Relaxed structures from a DFT study of these cases:
- an O vacancy with added N near the interface of amorphous HfO2 on amorphous SiO2
- an O vacancy near the interface of amorphous HfO2 on amorphous SiO2

They can include metastable forms and reference structures, such as a clean host or a free molecule. Learned potentials proposed many of the starting structures, and made any amorphous part.

A periodic cell (Hf40NO149Si35, charge +1), relaxed in HSE06:
225
Lattice="11 0 0 0 11 0 0 0 24.3671" pbc="T T T"
Hf 7.988 7.329 0.143
Si 7.891 2.335 0.233
O 6.94 3.656 0.16
Hf 3.271 10.782 0.188
O 0.697 8.754 0.534
O 1.143 3.238 0.57
Hf 4.279 7.631 0.847
O 6.934 1.228 0.988
O 9.242 2.768 1.059
Hf 10.552 4.613 1.135
O 6.197 8.028 1.215
O 1.612 0.251 1.256
O 8.951 8.665 1.425
Hf 10.782 10.418 1.395
O 8.695 5.781 1.454
Hf 7.206 10.05 1.492
O 3.938 0.899 1.855
O 3.403 9.28 1.854
O 8.951 0.116 1.991
Hf 2.167 2.076 2.072
O 0.62 5.848 2.288
O 3.428 6.713 2.432
O 4.138 3.39 2.509
Hf 5.61 1.954 2.683
O 0.116 1.327 2.878
O 5.778 10.78 2.928
O 7.347 2.996 2.986
O 0.175 9.106 2.986
Hf 9.213 1.86 3.101
O 9.798 4.099 3.21
Hf 7.894 4.945 3.188
Hf 1.622 7.618 3.209
O 7.519 9.168 3.347
O 1.452 3.407 3.416
Hf 9.307 8.296 3.438
Hf 3.687 10.446 3.482
Hf 4.026 5.109 3.627
O 5.989 5.517 3.613
O 2.507 0.997 3.923
Hf 0.38 4.961 4.315
O 8.33 6.665 4.285
O 8.183 0.594 4.397
O 10.924 7.094 4.422
O 2.195 5.964 4.545
O 2.761 8.736 4.451
O 5.359 1.669 4.628
Hf 6.632 10.159 4.851
Hf 1.132 1.971 5.046
O 10.011 2.326 5.165
O 4.638 10.199 5.221
O 3.914 3.904 5.277
O 7.655 4.436 5.436
O 9.319 9.087 5.358
O 4.486 6.325 5.525
O 6.14 8.214 5.458
Hf 6.57 6.257 5.651
O 0.302 0.183 5.819
O 1.313 3.885 5.806
O 10.181 5.281 6.026
Hf 9.222 0.3 6.1
Hf 4.142 8.395 6.117
Hf 9.916 7.309 6.237
Hf 4.465 2.231 6.32
Hf 9.095 3.61 6.548
Hf 2.796 5.194 6.521
O 2.455 1.657 6.647
O 7.327 10.625 6.703
O 8.093 6.817 7.015
O 8.39 1.829 7.134
O 0.492 8.153 7.143
O 2.755 9.726 7.443
Hf 0.814 10.172 7.431
O 4.938 0.582 7.52
O 3.272 7.034 7.481
O 5.949 2.908 7.553
O 3.478 3.748 7.872
O 1.251 5.645 7.869
O 5.11 8.812 7.892
O 9.807 10.443 7.922
O 0.037 3.081 7.97
O 5.887 5.821 8.009
Hf 6.813 0.969 8.188
O 8.771 4.217 8.528
Hf 1.897 2.317 8.558
Hf 1.748 7.493 8.732
O 0.899 0.569 8.935
Hf 7.832 6.108 8.895
Hf 4.081 10.38 8.943
Hf 5.149 4.066 9.141
Hf 10.96 4.689 9.143
O 9.842 6.551 9.157
Hf 4.934 7.416 9.307
O 3.437 1.339 9.502
O 8.531 1.231 9.631
O 0.5 9.006 9.595
O 6.215 10.48 9.581
O 3.254 8.524 9.699
O 6.97 7.655 9.772
O 3.875 5.798 9.874
Hf 10.129 10.962 9.894
O 6.113 2.284 9.985
O 1.577 3.749 9.998
O 6.865 4.748 10.159
Hf 8.034 3.088 10.305
O 1.138 6.307 10.368
O 9.143 9.309 10.679
Hf 10.469 7.677 10.806
O 4.101 3.657 10.94
O 9.884 3.835 10.859
Hf 7.105 9.351 10.974
O 4.124 10.657 11.209
Hf 2.666 5.028 11.305
O 5.151 8.353 11.334
Hf 4.429 1.714 11.364
O 10.672 1.075 11.523
O 8.985 6.613 11.756
O 7.512 10.887 12.142
Si 4.234 9.401 12.213
O 8.222 2.434 12.332
Hf 10.305 2.7 12.416
O 1.06 3.83 12.55
O 0.475 7.604 12.492
O 2.904 1.82 12.6
O 5.761 1.732 12.841
Si 7.256 1.216 12.98
O 3.455 5.889 13.011
O 7.337 8.136 12.969
O 2.825 9.152 12.966
Si 8.448 6.94 13.213
O 5.29 9.729 13.44
N 0.988 3.135 13.821
Si 2.073 1.674 13.921
O 1.373 0.192 13.99
O 7.777 5.684 13.994
Si 0.18 7.379 14.036
Si 6.262 8.647 14.133
O 9.572 7.519 14.229
Si 2.016 9.703 14.28
Si 4.311 6.06 14.369
O 5.414 7.303 14.43
O 7.753 0.957 14.506
O 9.646 3.941 14.48
O 0.568 5.854 14.549
O 5.021 4.612 14.659
O 0.943 8.595 14.781
Si 0.227 4.327 14.908
Si 8.349 4.753 15.183
O 7.243 9.404 15.192
O 2.836 1.935 15.277
O 3.053 9.88 15.487
Si 7.891 10.848 15.675
O 7.179 3.85 15.82
O 3.475 6.367 15.75
Si 5.56 3.931 16.032
O 9.441 10.932 16.19
O 5.014 2.459 16.433
O 0.502 3.938 16.418
O 9.084 5.561 16.361
Si 3.5 1.989 16.736
O 7.098 0.237 17.016
Si 3.435 10.052 17.032
O 0.479 1.385 17.073
O 5.002 9.787 17.128
Si 4.133 6.212 17.234
O 4.986 4.83 17.256
O 3.306 0.592 17.488
Si 10.104 0.614 17.52
Si 0.989 2.87 17.547
O 2.592 3.004 17.617
O 5.251 7.313 17.585
Si 8.954 5.723 17.975
O 2.583 9.065 17.958
Si 6.247 10.285 17.989
O 9.223 1.779 18.247
O 7.566 6.411 18.284
O 2.988 6.45 18.351
O 10.178 6.614 18.495
O 7.031 8.953 18.475
O 10.352 10.489 18.645
O 8.893 4.293 18.686
Si 6.442 7.457 18.659
O 0.291 3.226 18.951
Si 2.61 7.878 19.059
Si 9.697 3.013 19.201
O 5.877 0.137 19.3
O 1.168 7.746 19.703
Si 10.659 7.262 19.895
Si 9.791 10.171 20.14
O 5.956 7.137 20.166
O 3.66 8.311 20.22
O 9.787 8.568 20.294
O 8.297 10.733 20.336
Si 6.845 0.389 20.566
O 6.967 1.974 20.794
O 9.431 2.775 20.769
O 10.507 6.155 21.07
Si 4.705 7.474 21.139
O 10.743 10.909 21.215
O 3.906 6.165 21.637
Si 8.088 2.74 21.667
O 6.152 10.744 21.857
O 7.584 4.222 22.031
O 5.315 8.334 22.387
Si 0.321 0.351 22.65
O 0.887 1.882 22.583
Si 10.625 6.562 22.645
O 0.955 7.54 22.609
O 2.469 4.11 22.762
O 5.059 4.155 22.804
Si 3.758 5.115 22.878
O 1.627 10.309 22.925
Si 6.066 9.642 23.003
O 8.3 1.944 23.072
O 9.332 7.368 23.107
Si 6.55 4.575 23.237
Si 1.882 2.791 23.498
Si 1.497 8.721 23.533
O 6.68 6.103 23.639
O 10.766 5.329 23.689
O 3.091 8.673 23.838
O 7.458 9.318 23.761
O 10.37 0.075 23.891
O 3.03 1.787 24.05
O 3.775 5.976 24.231
O 5.221 10.252 24.258

A periodic cell (Hf40NO149Si35, charge +1), relaxed in HSE06:
225
Lattice="11 0 0 0 11 0 0 0 24.3671" pbc="T T T"
O 6.93 3.671 0.133
Hf 7.988 7.345 0.141
Si 7.894 2.36 0.21
Hf 3.262 10.781 0.184
O 0.68 8.758 0.502
O 1.125 3.248 0.557
Hf 4.287 7.64 0.847
O 6.947 1.248 0.976
O 9.24 2.796 1.045
Hf 10.558 4.632 1.129
O 1.605 0.256 1.249
O 6.203 8.04 1.221
O 8.965 8.693 1.411
Hf 10.778 10.409 1.359
O 8.7 5.812 1.463
Hf 7.217 10.065 1.489
O 3.953 0.902 1.833
O 3.385 9.279 1.853
O 8.969 0.139 1.976
Hf 2.189 2.092 2.034
O 0.64 5.865 2.274
O 3.449 6.728 2.445
O 4.165 3.398 2.502
Hf 5.627 1.959 2.665
O 0.138 1.385 2.885
O 5.786 10.786 2.917
O 7.355 3.016 2.972
O 0.188 9.115 2.965
Hf 9.223 1.881 3.082
O 9.813 4.119 3.202
Hf 7.901 4.96 3.189
Hf 1.637 7.632 3.204
O 7.537 9.182 3.34
O 1.496 3.443 3.383
Hf 9.325 8.303 3.422
Hf 3.697 10.453 3.47
Hf 4.043 5.114 3.625
O 6.001 5.546 3.6
O 2.526 1.01 3.877
Hf 0.406 4.978 4.302
O 8.348 6.679 4.306
O 8.188 0.61 4.375
O 10.937 7.099 4.403
O 2.752 8.757 4.457
O 5.402 1.671 4.621
O 2.219 5.973 4.554
Hf 6.64 10.172 4.845
Hf 1.133 1.984 4.968
O 10.011 2.334 5.147
O 4.646 10.203 5.208
O 3.96 3.911 5.287
O 9.339 9.089 5.333
O 7.646 4.444 5.413
O 6.156 8.228 5.449
O 4.51 6.327 5.539
O 0.311 0.186 5.71
Hf 6.588 6.279 5.65
O 1.34 3.876 5.785
O 10.204 5.281 6.006
Hf 9.228 0.332 6.073
Hf 4.144 8.397 6.116
Hf 9.891 7.302 6.217
Hf 4.523 2.231 6.311
Hf 9.08 3.623 6.526
Hf 2.826 5.18 6.523
O 2.504 1.637 6.557
O 7.335 10.659 6.691
O 8.093 6.806 7.039
O 0.509 8.086 7.125
O 8.433 1.831 7.163
Hf 0.851 10.119 7.26
O 2.792 9.712 7.381
O 4.947 0.593 7.536
O 3.262 7.018 7.478
O 5.988 2.901 7.588
O 9.846 10.353 7.814
O 0.08 3.047 7.949
O 3.495 3.717 7.897
O 1.296 5.571 7.907
O 5.121 8.795 7.877
O 5.902 5.789 8.068
Hf 6.835 0.975 8.222
Hf 1.919 2.255 8.411
O 8.879 4.287 8.445
O 0.937 0.496 8.74
Hf 1.737 7.454 8.745
Hf 7.847 6.057 8.932
Hf 4.087 10.365 8.934
Hf 10.918 4.671 9.094
Hf 5.191 4.031 9.2
O 9.874 6.544 9.17
Hf 4.96 7.412 9.304
O 3.388 1.312 9.494
O 0.476 8.954 9.615
O 6.198 10.446 9.568
O 8.52 1.138 9.669
O 3.24 8.504 9.668
O 6.969 7.62 9.801
Hf 10.165 10.812 9.781
O 3.943 5.785 9.915
O 6.05 2.219 10.052
O 1.488 3.545 10.127
O 6.954 4.627 10.16
O 1.168 6.228 10.382
Hf 8.046 2.918 10.566
O 9.131 9.271 10.701
O 9.948 3.744 10.843
Hf 10.454 7.632 10.841
O 4.058 3.66 11.017
Hf 7.096 9.349 10.993
O 4.088 10.637 11.21
O 10.884 0.904 11.273
O 5.128 8.355 11.327
Hf 4.324 1.692 11.365
Hf 2.771 5.163 11.428
Hf 0.421 2.692 11.636
O 8.939 6.582 11.741
Si 4.204 9.384 12.223
O 7.357 10.848 12.222
O 2.509 1.727 12.394
O 7.95 2.403 12.416
O 0.494 7.498 12.5
O 1.575 4.045 12.808
O 5.519 1.598 12.92
O 2.764 9.162 12.939
O 3.584 6.08 13.017
O 7.296 8.128 12.962
Si 7.072 1.189 13.064
Si 8.395 6.915 13.201
O 5.216 9.669 13.487
N 0.912 3.153 13.75
Si 1.979 1.62 13.906
O 7.714 5.688 13.998
Si 0.135 7.325 14.041
O 1.32 0.146 14.089
O 9.532 7.529 14.178
Si 6.262 8.649 14.162
Si 1.983 9.645 14.294
Si 4.346 6.121 14.443
O 7.526 0.955 14.6
O 9.514 3.94 14.643
O 0.472 5.809 14.568
O 5.484 7.3 14.564
O 4.959 4.629 14.706
O 0.905 8.541 14.779
Si 0.074 4.281 14.892
O 2.965 1.932 15.092
Si 8.275 4.812 15.243
O 7.233 9.393 15.222
O 3.057 9.767 15.474
Si 7.827 10.85 15.719
O 3.46 6.426 15.791
O 7.113 3.936 15.927
Si 5.505 3.952 16.084
O 9.396 10.954 16.161
O 5.018 2.449 16.428
O 0.462 3.913 16.39
O 8.943 5.741 16.381
Si 3.497 1.97 16.623
O 0.464 1.354 17.028
Si 3.415 10.019 17.013
O 7.094 0.184 17.108
O 4.974 9.754 17.184
O 4.867 4.803 17.309
Si 4.087 6.223 17.285
O 3.26 0.579 17.362
Si 10.077 0.611 17.489
Si 0.97 2.843 17.493
O 2.573 2.981 17.481
O 5.256 7.266 17.646
Si 8.937 5.774 17.996
O 2.539 9.095 17.979
Si 6.211 10.249 18.059
O 9.224 1.784 18.233
O 2.944 6.491 18.395
O 7.56 6.376 18.49
O 10.169 6.672 18.49
O 8.973 4.305 18.618
O 6.988 8.924 18.569
O 10.308 10.483 18.62
Si 6.414 7.425 18.751
O 0.329 3.174 18.932
Si 2.57 7.923 19.092
Si 9.725 3.016 19.171
O 5.825 0.124 19.353
O 1.132 7.805 19.744
Si 10.626 7.301 19.902
Si 9.763 10.193 20.125
O 5.888 7.12 20.243
O 3.623 8.363 20.252
O 9.743 8.595 20.315
O 8.276 10.77 20.344
Si 6.822 0.416 20.585
O 9.428 2.804 20.739
O 6.952 2.003 20.79
O 10.478 6.175 21.063
Si 4.643 7.512 21.184
O 10.738 10.931 21.184
Si 8.09 2.769 21.643
O 3.819 6.223 21.687
O 6.15 10.79 21.9
O 7.587 4.251 22.013
O 5.284 8.37 22.42
Si 0.32 0.358 22.62
O 0.894 1.887 22.562
Si 10.617 6.572 22.636
O 0.959 7.534 22.597
O 2.461 4.121 22.768
O 5.053 4.199 22.768
Si 3.739 5.135 22.894
O 1.626 10.312 22.902
Si 6.059 9.668 23.022
O 8.312 1.976 23.051
O 9.337 7.39 23.113
Si 6.547 4.601 23.213
Si 1.868 2.801 23.49
Si 1.494 8.723 23.51
O 6.68 6.125 23.632
O 10.755 5.337 23.678
O 3.083 8.677 23.839
O 7.455 9.334 23.766
O 10.371 0.085 23.864
O 3.012 1.806 24.071
O 3.78 5.965 24.267
O 5.218 10.263 24.288

A periodic cell (Hf40NO149Si35, net moment 1 μB), relaxed in HSE06:
225
Lattice="11 0 0 0 11 0 0 0 24.3671" pbc="T T T"
O 6.915 3.673 0.113
Si 7.884 2.367 0.203
Hf 7.99 7.339 0.157
Hf 3.272 10.801 0.17
O 1.134 3.246 0.541
O 0.691 8.787 0.526
Hf 4.287 7.657 0.837
O 6.939 1.259 0.971
O 9.23 2.801 1.034
Hf 10.551 4.626 1.135
O 1.621 0.281 1.216
O 6.205 8.037 1.214
O 8.96 8.695 1.412
Hf 10.785 10.459 1.382
O 8.699 5.815 1.473
Hf 7.213 10.072 1.492
O 3.958 0.922 1.821
O 3.392 9.297 1.845
O 8.95 0.144 1.974
Hf 2.193 2.105 2.029
O 0.648 5.864 2.254
O 3.456 6.747 2.43
O 4.157 3.416 2.498
Hf 5.624 1.978 2.669
O 0.113 1.347 2.829
O 5.785 10.798 2.919
O 7.353 3.033 2.973
O 0.189 9.149 2.966
Hf 9.21 1.886 3.084
O 9.818 4.119 3.195
Hf 7.909 4.98 3.233
Hf 1.638 7.654 3.185
O 7.525 9.183 3.337
O 1.461 3.424 3.365
Hf 9.325 8.327 3.42
Hf 3.703 10.466 3.465
Hf 4.061 5.144 3.626
O 6.013 5.565 3.611
O 2.505 1.007 3.855
Hf 0.42 4.989 4.285
O 8.378 6.704 4.322
O 8.177 0.617 4.374
O 10.952 7.119 4.371
O 2.757 8.77 4.439
O 2.227 5.987 4.529
O 5.38 1.686 4.613
Hf 6.639 10.17 4.853
Hf 1.137 1.984 4.977
O 10.017 2.323 5.12
O 4.645 10.216 5.208
O 3.971 3.926 5.271
O 9.337 9.119 5.325
O 7.672 4.468 5.416
O 4.505 6.342 5.525
O 6.156 8.226 5.457
O 0.309 0.193 5.727
Hf 6.586 6.275 5.723
O 1.361 3.889 5.754
O 10.217 5.295 5.972
Hf 9.22 0.333 6.081
Hf 4.144 8.409 6.111
Hf 9.9 7.31 6.187
Hf 4.519 2.252 6.322
O 2.505 1.645 6.536
Hf 9.125 3.618 6.53
Hf 2.836 5.191 6.518
O 7.32 10.678 6.693
O 8.129 6.856 7.039
O 0.498 8.108 7.104
O 8.426 1.846 7.153
Hf 0.821 10.132 7.296
O 2.765 9.709 7.418
O 4.934 0.615 7.548
O 3.283 7.032 7.464
O 5.991 2.914 7.582
O 0.05 3.073 7.841
O 9.827 10.393 7.836
O 3.502 3.717 7.87
O 1.292 5.603 7.86
O 5.119 8.832 7.856
O 5.965 5.822 7.969
Hf 6.827 1.009 8.235
Hf 1.896 2.265 8.406
O 8.888 4.319 8.411
Hf 1.754 7.495 8.711
O 0.917 0.531 8.755
Hf 7.874 6.079 8.922
Hf 4.091 10.384 8.953
Hf 10.927 4.672 9.056
Hf 5.181 4.043 9.22
O 9.894 6.557 9.177
Hf 4.99 7.434 9.279
O 3.366 1.326 9.505
O 0.493 8.987 9.6
O 6.202 10.46 9.568
O 8.503 1.172 9.676
O 3.272 8.503 9.678
O 4.039 5.782 9.837
O 6.998 7.648 9.776
Hf 10.17 10.877 9.83
O 1.44 3.519 10.005
O 6.027 2.245 10.059
O 6.956 4.654 10.133
O 1.221 6.3 10.319
Hf 8.044 2.945 10.588
O 9.166 9.296 10.728
O 9.931 3.786 10.811
Hf 10.492 7.637 10.833
O 4.025 3.702 11.033
Hf 7.126 9.37 10.985
O 4.073 10.651 11.226
O 10.857 0.989 11.286
O 5.175 8.378 11.311
Hf 4.226 1.736 11.404
Hf 2.794 5.304 11.479
Hf 0.461 2.813 11.676
O 8.948 6.602 11.723
Si 4.234 9.381 12.213
O 7.344 10.874 12.221
O 2.415 1.723 12.435
O 7.895 2.441 12.434
O 1.516 4.312 12.536
O 0.525 7.397 12.494
O 5.472 1.603 12.916
O 2.813 9.066 12.927
O 7.334 8.145 12.966
Si 7.029 1.211 13.062
O 3.646 6.205 13.051
Si 8.418 6.912 13.193
O 5.237 9.668 13.486
Si 1.816 1.475 13.925
N 0.556 2.724 13.918
O 7.712 5.694 13.99
Si 0.169 7.176 14.035
O 1.296 10.943 14.064
O 9.577 7.479 14.172
Si 6.295 8.661 14.16
Si 2.021 9.491 14.291
Si 4.379 6.177 14.479
O 7.477 0.976 14.604
O 0.432 5.656 14.566
O 5.547 7.318 14.613
O 9.429 3.918 14.75
O 4.934 4.659 14.709
O 1.001 8.342 14.793
Si 0.028 4.115 14.889
O 2.869 1.808 15.065
O 7.25 9.408 15.225
Si 8.226 4.85 15.282
O 3.09 9.675 15.475
Si 7.793 10.875 15.72
O 3.516 6.483 15.842
O 7.061 3.973 15.962
Si 5.455 3.938 16.071
O 9.356 10.966 16.175
O 4.975 2.419 16.32
O 0.437 3.881 16.425
O 8.825 5.831 16.422
Si 3.468 1.91 16.555
O 0.46 1.302 17.041
Si 3.422 9.962 17.011
O 7.023 0.178 17.1
O 3.319 0.526 17.333
O 4.79 4.725 17.325
Si 4.146 6.208 17.321
O 4.961 9.626 17.253
Si 10.066 0.585 17.5
Si 0.971 2.797 17.49
O 2.572 2.912 17.454
O 5.422 7.131 17.649
Si 8.981 5.777 18.024
O 2.5 9.099 17.998
Si 6.206 10.203 18.069
O 9.22 1.748 18.265
O 3.038 6.532 18.447
O 10.263 6.633 18.482
O 9.035 4.273 18.554
O 7.039 8.907 18.569
O 10.29 10.444 18.619
O 7.7 6.386 18.733
Si 6.496 7.402 18.81
O 0.357 3.107 18.951
Si 2.591 7.947 19.124
Si 9.748 2.993 19.17
O 5.824 0.072 19.369
O 1.169 7.78 19.794
Si 10.659 7.275 19.908
Si 9.762 10.164 20.131
O 5.884 7.158 20.277
O 3.634 8.425 20.28
O 9.765 8.564 20.312
O 8.273 10.728 20.369
Si 6.824 0.392 20.591
O 9.425 2.821 20.739
O 6.963 1.982 20.768
O 10.492 6.159 21.075
Si 4.635 7.545 21.206
O 10.731 10.922 21.183
Si 8.082 2.767 21.632
O 3.798 6.254 21.683
O 6.144 10.797 21.917
O 7.563 4.246 21.989
O 0.89 1.89 22.548
O 5.28 8.378 22.455
Si 0.314 0.361 22.619
Si 10.611 6.57 22.647
O 0.948 7.538 22.625
O 5.04 4.222 22.747
O 2.451 4.135 22.753
Si 3.725 5.155 22.884
O 1.617 10.316 22.893
O 8.301 1.979 23.041
Si 6.068 9.675 23.041
O 9.327 7.388 23.112
Si 6.537 4.609 23.197
Si 1.871 2.804 23.471
Si 1.487 8.738 23.524
O 6.684 6.13 23.621
O 10.742 5.332 23.682
O 3.081 8.695 23.832
O 7.467 9.341 23.77
O 10.369 0.098 23.867
O 3.033 1.811 24.02
O 3.772 5.98 24.257
O 5.232 10.267 24.309

A periodic cell (Hf40NO149Si35, charge -1), relaxed in HSE06:
225
Lattice="11 0 0 0 11 0 0 0 24.3671" pbc="T T T"
O 6.909 3.679 0.1
Hf 3.278 10.819 0.146
Si 7.88 2.374 0.194
Hf 8.001 7.336 0.159
O 1.154 3.238 0.52
O 0.683 8.801 0.502
Hf 4.294 7.677 0.823
O 6.933 1.266 0.957
O 9.229 2.808 1.015
Hf 10.558 4.625 1.13
O 1.625 0.292 1.169
O 6.215 8.033 1.205
O 8.969 8.703 1.399
Hf 10.784 10.476 1.364
O 8.714 5.818 1.467
Hf 7.215 10.077 1.486
O 3.954 0.936 1.803
O 3.384 9.303 1.839
O 8.946 0.153 1.956
Hf 2.178 2.099 2.027
O 0.667 5.862 2.231
O 3.477 6.759 2.413
O 4.169 3.433 2.488
Hf 5.626 1.994 2.657
O 0.114 1.345 2.768
O 0.206 9.168 2.943
O 5.788 10.803 2.903
O 7.364 3.038 2.963
Hf 9.216 1.894 3.076
O 9.834 4.119 3.178
Hf 1.661 7.67 3.169
Hf 7.926 4.989 3.252
O 7.534 9.189 3.324
O 1.458 3.415 3.357
Hf 9.342 8.343 3.407
Hf 3.716 10.475 3.456
Hf 4.085 5.16 3.626
O 6.035 5.573 3.603
O 2.494 0.999 3.84
Hf 0.442 5.002 4.267
O 8.41 6.721 4.312
O 10.976 7.136 4.34
O 8.187 0.625 4.358
O 2.771 8.781 4.428
O 2.246 6 4.508
O 5.37 1.689 4.591
Hf 6.653 10.174 4.85
Hf 1.157 1.994 4.991
O 10.037 2.325 5.098
O 4.659 10.223 5.198
O 3.978 3.931 5.254
O 9.354 9.135 5.305
O 7.709 4.487 5.408
O 4.525 6.344 5.514
O 6.176 8.228 5.451
O 0.321 0.2 5.705
O 1.379 3.908 5.736
Hf 6.609 6.277 5.754
O 10.239 5.311 5.939
Hf 9.229 0.341 6.075
Hf 4.162 8.414 6.104
Hf 9.924 7.32 6.163
Hf 4.525 2.26 6.314
O 2.514 1.653 6.524
Hf 9.175 3.623 6.536
Hf 2.85 5.194 6.521
O 7.331 10.692 6.678
O 8.172 6.882 7.038
O 8.438 1.862 7.137
O 0.512 8.122 7.078
Hf 0.835 10.144 7.278
O 3.301 7.041 7.443
O 2.779 9.709 7.418
O 4.943 0.633 7.549
O 6.006 2.933 7.536
O 0.053 3.09 7.793
O 1.305 5.615 7.848
O 5.141 8.849 7.834
O 9.846 10.409 7.817
O 3.519 3.716 7.854
O 6.022 5.845 7.917
Hf 6.84 1.045 8.243
Hf 1.901 2.27 8.428
O 8.912 4.331 8.402
O 0.939 0.533 8.731
Hf 1.775 7.524 8.686
Hf 7.915 6.094 8.925
Hf 4.117 10.401 8.959
Hf 10.957 4.658 9.072
Hf 5.216 4.034 9.209
O 9.925 6.555 9.193
Hf 5.03 7.456 9.261
O 3.381 1.334 9.515
O 0.513 9.003 9.582
O 6.218 10.467 9.557
O 8.524 1.181 9.661
O 3.308 8.509 9.669
O 4.112 5.786 9.776
O 7.03 7.67 9.761
Hf 10.197 10.904 9.829
O 6.089 2.263 9.995
O 1.422 3.488 9.971
O 6.981 4.676 10.118
O 1.278 6.36 10.286
Hf 8.074 2.959 10.585
O 9.197 9.318 10.738
O 9.938 3.819 10.825
Hf 10.527 7.647 10.834
O 4.057 3.716 11.009
Hf 7.158 9.389 10.98
O 10.887 1.054 11.218
O 4.08 10.659 11.223
O 5.206 8.393 11.303
Hf 4.106 1.754 11.457
Hf 2.864 5.398 11.457
O 8.959 6.627 11.717
Hf 0.464 2.874 11.809
Si 4.251 9.387 12.207
O 7.333 10.897 12.215
O 7.87 2.463 12.426
O 1.536 4.459 12.364
O 2.352 1.708 12.472
O 0.539 7.359 12.49
O 5.441 1.622 12.887
O 2.835 9.053 12.919
Si 6.998 1.237 13.045
O 7.367 8.17 12.968
O 3.688 6.29 13.053
Si 8.439 6.919 13.195
O 5.249 9.678 13.483
N 0.425 2.615 13.944
Si 1.65 1.454 13.963
O 7.701 5.72 13.993
Si 0.196 7.076 14.03
O 1.253 10.862 14.05
O 9.611 7.447 14.176
Si 6.316 8.679 14.152
Si 2.016 9.443 14.283
O 0.395 5.54 14.524
Si 4.393 6.227 14.485
O 7.421 1.002 14.597
O 5.583 7.341 14.63
O 4.903 4.693 14.699
O 9.351 3.916 14.817
O 1.059 8.233 14.786
Si 10.975 3.969 14.868
O 2.771 1.734 15.074
O 7.253 9.43 15.225
Si 8.185 4.886 15.307
O 3.077 9.654 15.481
Si 7.749 10.911 15.715
O 3.546 6.544 15.857
O 7.004 4.024 15.989
Si 5.402 3.95 16.056
O 4.924 2.426 16.245
O 9.302 10.997 16.188
O 0.39 3.837 16.433
Si 3.431 1.892 16.52
O 8.748 5.888 16.455
Si 3.406 9.951 17.012
O 6.936 0.189 17.08
O 0.453 1.257 17.087
O 3.38 0.517 17.33
O 4.708 4.699 17.32
Si 4.178 6.224 17.323
O 4.923 9.538 17.309
Si 10.037 0.577 17.511
Si 0.951 2.772 17.489
O 2.553 2.877 17.456
O 5.532 7.042 17.623
Si 8.99 5.785 18.04
O 2.45 9.142 18.019
Si 6.179 10.18 18.063
O 9.199 1.737 18.29
O 9.033 4.268 18.534
O 3.104 6.6 18.463
O 10.303 6.611 18.475
O 7.064 8.908 18.537
O 10.235 10.411 18.611
Si 6.541 7.4 18.814
O 7.776 6.416 18.854
O 0.349 3.092 18.959
Si 2.593 7.99 19.137
Si 9.742 2.993 19.168
O 5.814 0.035 19.38
O 1.181 7.766 19.81
Si 10.672 7.259 19.906
Si 9.744 10.143 20.132
O 5.865 7.204 20.259
O 3.618 8.478 20.308
O 9.773 8.544 20.319
O 8.254 10.69 20.404
Si 6.811 0.373 20.597
O 9.414 2.834 20.738
O 6.96 1.966 20.753
O 10.501 6.145 21.075
Si 4.624 7.572 21.202
O 10.72 10.925 21.162
Si 8.068 2.764 21.62
O 3.795 6.268 21.662
O 6.118 10.807 21.931
O 7.54 4.241 21.97
O 0.886 1.896 22.525
O 5.282 8.376 22.463
Si 0.309 0.367 22.596
Si 10.619 6.566 22.644
O 0.956 7.533 22.621
O 2.448 4.146 22.734
O 5.031 4.239 22.74
Si 3.717 5.174 22.868
O 1.609 10.319 22.861
O 8.287 1.981 23.03
Si 6.071 9.674 23.047
O 9.335 7.384 23.108
Si 6.531 4.616 23.188
Si 1.882 2.802 23.444
Si 1.485 8.749 23.507
O 6.694 6.135 23.608
O 10.748 5.326 23.674
O 10.365 0.109 23.845
O 3.08 8.716 23.817
O 7.476 9.344 23.759
O 3.056 1.802 23.947
O 3.763 6.006 24.235
O 5.239 10.25 24.326
